amorphous SiO$_2$ with 4.1×10¹⁴ OH/cm², reaction benzaldehyde → C7H6O* (in which the surface's O-Si bond parts), 1.45 nm² supercell | r2SCAN+rVV10 (remark: one patch of a glass that a learned potential made; the slab has a lower form) | QTAIM charge of the reacting Si atom at the transition state 3.35 e | QTAIM charge of the reacting C atom at the transition state 0.93 e
a-Si$_3$N$_4$ with 4.3 NH$_2$/nm² and 4.3 NH/nm², reaction Ru(dmbd)(CO)3 → RuC9H10O3(NH2)* (in which the surface's Si-N bond parts, with what it took from the surface in brackets; Ru(dmbd)(CO)3 = tricarbonyl(2,3-dimethylbutadiene)ruthenium) at a full inhibitor layer of acetic acid (bound by AcOH + NH2* → C2H3O2* + NH3; 4.3 per nm²), 1.16 nm² supercell | r2SCAN+rVV10 (remark: one patch of a glass that a learned potential made; the slab has a lower form) | QTAIM charge of the reacting Si atom at the transition state 3.18 e | QTAIM charge of the reacting N atom at the transition state -1.65 e | QTAIM charge of the reacting C atom at the transition state 1.01 e | QTAIM charge of the reacting O atom at the transition state -1.29 e
4H-SiC(11$\bar{2}$0) with H on all other sites, reaction C3H8(g) → CH(CH3)2* + H* (dissociative adsorption; CH(CH3)2 goes to the Si atom and H to the C atom) at two bonded surface atoms (bare Si and bare C), 1.07 nm² surface cell | r2SCAN+rVV10 | q$_B$(reacting Si, TS) 2.81 e | q$_B$(reacting H, TS) 0.15 e
AlN(0001), with NH2 on three in four of the top Al atoms and NH3 on the rest, reaction N-H* + Si(nPr)(OMe)3 → N-Si(nPr)(OMe)2* + MeOH (Si(nPr)(OMe)3 = trimethoxy(propyl)silane), 1.00 nm² cell | r2SCAN+rVV10 (remark: the polar slab has an unscreened field) | QTAIM charge of the reacting Si atom at the transition state 3.17 e | QTAIM charge of the reacting O atom at the transition state -1.24 e
clean Cu(111) surface, reaction SiMe3(NHSiMe3) → SiMe3* + NHSiMe3* (SiMe3(NHSiMe3) = hexamethyldisilazane), 0.88 nm² supercell | r2SCAN+rVV10 (remark: crowded by its periodic images) | QTAIM charge of the reacting Si atom at the transition state 2.47 e | QTAIM charge of the reacting N atom at the transition state -1.71 e
amorphous Al$_2$O$_3$ with 7.2×10¹⁴ OH/cm², reaction O-H* + SiH3Me → O-SiH2Me* + H2 (SiH3Me = methylsilane), 1.11 nm² supercell | r2SCAN+rVV10 (remark: one patch of a glass that a learned potential made; other bonds change too; the slab has a lower form) | QTAIM charge of the reacting Si atom at the transition state 2.97 e
bare W(110), reaction SiMe2(nOct)(NMe2) → SiMe2(nOct)* + NMe2* (SiMe2(nOct)(NMe2) = (dimethylamino)dimethyl(octyl)silane), 1.48 nm² cell | r2SCAN+rVV10 (remark: crowded by its periodic images) | QTAIM charge of the reacting Si atom at the transition state 2.17 e | QTAIM charge of the reacting N atom at the transition state -1.26 e